DFT results

a 5-layer stack of WS2 in AbA BcB AbA BcB CbC stacking (bottom-up stacking notation, uppercase anions) was studied in rev-vdW-DF2 (remark: not checked against measurements), where its valence band maximum relative to the vacuum above equals -5.383 eV and its conduction band minimum relative to the vacuum above equals -4.303 eV.
The (Si_Hf + N_O) complex in monoclinic HfO₂ in P2₁/c, No. 14 (charge +3, on the O site with 3 Hf at 2.04 to 2.14 Å, atom: N with 2 O at 1.42 to 1.46 Å, 1 Si at 1.82 Å and 1 Hf at 2.55 Å, part of the defect) was studied in PBEsol ΔSCF on r²SCAN geometries (remark: such values missed their lab check), where its core-level N 1s binding-energy shift (relative to N on O's site at charge -1) equals 6.61 eV.
The etch step (*O)2SiF2 + H(g) → (*O)SiF2• + *OH (H• breaking the Si-O back bond, from the O side; once the site has reacted with 1 HF) on a-SiO₂ with 4.1 surface OH sites per nm² (site with one Si having initial d(Si–F) = 1.57, 1.58 Å and d(Si–O) = 1.60, 1.61 Å, breaking the 1.61 Å bond, cell area 1.45 nm²) was studied in HSE06-D3(BJ)//r²SCAN+rVV10 (remark: not checked against measurements; one patch of a glass that a learned potential made; one site of one small amorphous model; the surface is metastable, as it has a lower form), where its adsorption energy before reaction (negative if bound) equals -0.02 eV and its reaction energy (from the separated reactants to the product) equals 0.40 eV.
An S atom (in SH; bonded to H, and to 2 Ta of the surface) of reacted H2S (split into SH (on Ta) and H (on Ta)) on clean cubic TaN(100) in a distorted geometry (adsorbate coverage of 0.65 per nm²) was studied in r²SCAN on r²SCAN+rVV10 geometries (remark: the thin slab distorts; the surface is metastable, as it has a lower form; other products may be lower), where its Bader charge of S (ground state) equals -0.51 e, its Bader charge of S (with the core hole, counting its charge) equals -0.41 e and its adsorbate's gain of Bader electrons with the core hole (which overstates the charge transfer) equals 0.52.
The etch step F2(g) → F (near the surface, with no covalent bond to it) + F (on its neighbour Si), with the surface's C-Si parted (the first reaction of F2 near the C-Si back bond of (*Si)3CF) on 4H-SiC(000-1), with one F on each top C atom (0.98 nm² slab cell) was studied in r²SCAN+rVV10 (remark: on the hexagonally stacked one of this polytype's two terraces), where its zero-point correction to the activation barrier (from the adsorbed state) equals -0.03 eV, its zero-point correction to the transition-state energy (relative to the separated reactants) equals -0.01 eV, its zero-point correction to the adsorption energy before reaction equals 0.01 eV and its zero-point correction to the reaction energy (from the separated reactants to the product) equals -0.01 eV.
Within transition-state theory on rev-vdW-DF2//r²SCAN+rVV10, the reaction C5H9O2* + H2 → tBuCOOH + H* at a full inhibitor layer of pivalic acid (bound by tBuCOOH + NH2* → C5H9O2* + NH3; 3.4 per nm²) on a-Si₃N₄ with 4.3 NH₂/nm² and 4.3 NH/nm² (lateral cell area 1.16 nm², under 10 Pa of gas) (remark: r2SCAN+rVV10 missed its lab check on layers' densities and losses; a higher saddle may lie on the way; its edge-sharing tetrahedra may be unusually reactive; one patch of a glass that a learned potential made; the slab has a lower form) is found to have a log10 of the reverse rate constant in s⁻¹ (250 °C) of -4.0 and a log10 of the reaction probability per collision (250 °C) of -21.2.
6R-CaSi₂ in R3̄m, No. 166 (r2SCAN lattice parameters and atomic positions) was studied in DFT-HSE06, where its mean Fermi velocity equals 7.03 ×10⁵ m/s.
the gas-phase dissociative ionization e⁻ + SiH2(NHMe2) → SiH(NHMe2) + H⁺ + 2 e⁻ was studied in CCSD(T)//ωB97X-D3(BJ) (remark: not checked against measurements), where its thermochemical threshold energy at 0 K equals 16.94 eV.
the gas-phase dissociative electron attachment e⁻ + ZnEt(OMe) → Zn(OMe)⁻ + C2H5 was studied in ωB97M-V//ωB97X-D3(BJ) (remark: not checked against measurements), where its thermochemical threshold energy at 0 K equals 1.27 eV.
Within r²SCAN+rVV10, a stack of MoSe2, MoSe2 and WSe2 (bottom to top) in AbA CaC BcB stacking (site order bottom to top, uppercase = anion, coherently strained layers) (remark: not checked against measurements) is found to have an electron transfer upward from layer 1 to layer 2 of -1.57 ×10¹² cm⁻² and an electron transfer upward from layer 2 to layer 3 of -2.45 ×10¹² cm⁻².
The reaction H2 → H* + H* (on the surface's metal atoms) on W(110), with half a layer of O in threefold hollows (2×1) (1.13 nm² cell) was studied in r²SCAN+rVV10 (remark: this method missed its lab check on barriers), where its activation barrier (from the adsorbed state) equals 0.07 eV and its transition-state energy (relative to the separated reactants) equals 0.00 eV.
polar Pca2₁ ZrO₂ with cation-site fractions of 3.12% Mg and 3.12% W (stress-free, Zr₃₀MgWO₆₄ SQS supercell, one configuration) was studied in r²SCAN+rVV10, where its volume per cation site equals 33.75 Å³ and its mean polar displacement of the anions from their fluorite sites equals 0.281 Å.